Calculated properties

formula & space group & functional & remark & Pugh's ductility index (B/G) & longitudinal elastic wave velocity (v$_{l}$) [km s⁻¹] & transverse acoustic velocity [km s⁻¹] & mean sound velocity v$_{m}$ [km s⁻¹] & Debye temperature [K] & minimum phonon thermal conductivity [W/(m K)] \\
\hline
C$_{14}$H$_{16}$N$_{2}$O$_{6}$Zn & P2$_{1}$/c & r2SCAN+rVV10 & - & 2.53 & 4.36 & 2.22 & 2.49 & 357 & 1.1 \\
C2H4AgN5O5 & #9 & r2SCAN+rVV10 & - & 2.94 & 3.72 & 1.80 & 2.02 & 283 & 0.90 \\
Y2NiAl6Si4 & R-3m & r2SCAN & metallic, and in good metals electrons carry most of the heat & 1.56 & 6.99 & 4.11 & 4.56 & 510 & 1.2 \\
C2H6BiN9OS & P-1 & r2SCAN+rVV10 & - & 1.89 & 3.71 & 2.07 & 2.30 & 305 & 0.87 \\
Y$_{2}$Ag$_{2}$Al$_{3}$ & C2/m & r2SCAN & metallic, and in good metals electrons carry most of the heat & 1.69 & 5.28 & 3.03 & 3.37 & 366 & 0.84 \\
Sc$_{2}$TiAuO & P4/mmm & r2SCAN & metallic, and in good metals electrons carry most of the heat & 1.78 & 5.69 & 3.23 & 3.59 & 427 & 1.1 \\
Hf$_{3}$Mn$_{2}$In$_{3}$ & P$\bar{6}$2m & r2SCAN & metallic, and in good metals electrons carry most of the heat & 1.91 & 3.91 & 2.17 & 2.42 & 267 & 0.63 \\
CuMn$_{5}$Se$_{8}$ & F$\bar{4}$3m & r2SCAN & metallic, and in good metals electrons carry most of the heat & 3.53 & 4.19 & 1.90 & 2.14 & 230 & 0.58 \\
beta-NaVO3 & Pnma & r2SCAN & - & 1.58 & 4.76 & 2.79 & 3.09 & 385 & 1.0 \\
La$_{5}$Bi$_{4}$S & Immm & r2SCAN+rVV10 & metallic, and in good metals electrons carry most of the heat & 1.76 & 3.64 & 2.07 & 2.30 & 211 & 0.41 \\
Ba4Zn3Ga2 & C2/m & r2SCAN & - & 1.95 & 2.83 & 1.56 & 1.74 & 164 & 0.33 \\
CeIrSi$_{3}$ & I4mm & r2SCAN & metallic, and in good metals electrons carry most of the heat & 1.82 & 5.34 & 3.01 & 3.35 & 383 & 0.93 \\
Rb$_{2}$Cu$_{2}$ThTe$_{4}$ & C2/m & r2SCAN+rVV10 & - & 1.95 & 2.98 & 1.64 & 1.83 & 172 & 0.35 \\
Na5OsO6 & C2/m & r2SCAN & - & 1.43 & 5.20 & 3.13 & 3.46 & 453 & 1.2 \\
V6O11F & C2 & r2SCAN+U & - & 2.02 & 8.95 & 4.89 & 5.45 & 753 & 2.2 \\
Sr$_{3}$Cu$_{4}$Si$_{2}$ & C2/m & r2SCAN & metallic, and in good metals electrons carry most of the heat & 1.99 & 4.28 & 2.35 & 2.62 & 282 & 0.66 \\
CaNiSn$_{2}$ & Cmcm & r2SCAN & metallic, and in good metals electrons carry most of the heat & 1.98 & 4.09 & 2.25 & 2.51 & 267 & 0.61 \\
GaPSe$_{3}$S & P1 & r2SCAN+rVV10 & - & 1.54 & 3.48 & 2.06 & 2.28 & 232 & 0.50 \\
Ba$_{2}$InGaO$_{5}$ & Cmc2$_{1}$ & r2SCAN & - & 2.35 & 4.52 & 2.35 & 2.63 & 311 & 0.81 \\
Sr$_{4}$Ca$_{3}$Mg & P4/mmm & r2SCAN & metallic, and in good metals electrons carry most of the heat & 1.92 & 3.47 & 1.92 & 2.14 & 177 & 0.31 \\
LaNiGeSi & Cmcm & r2SCAN & metallic, and in good metals electrons carry most of the heat & 1.65 & 5.39 & 3.12 & 3.47 & 390 & 0.92 \\
Ca2RhB & R3m & r2SCAN+rVV10 & metallic, and in good metals electrons carry most of the heat & 3.08 & 4.53 & 2.16 & 2.43 & 257 & 0.62 \\
Y$_{5}$Bi$_{3}$ & Pnma & r2SCAN+rVV10 & metallic, and in good metals electrons carry most of the heat & 1.82 & 3.78 & 2.13 & 2.37 & 229 & 0.47 \\
3R-MoSe$_{2}$ & R3m & r2SCAN+rVV10 & - & 1.47 & 3.74 & 2.23 & 2.47 & 268 & 0.61 \\